Computed values

Crystal & Symmetry & System & Theory & Remark & Result \\
\hline
SrGe2I6 & C2/m & +1% biaxial strain in the (001) plane & mBEEF & doubtful & harmonic average of the effective mass of holes over crystal directions 0.977 m₀ \\
CaCu2O3 & Pmmn & uniaxial strain ∥ [100]: -3% & HSE06 & - & volume 12.3 Å3/atom \\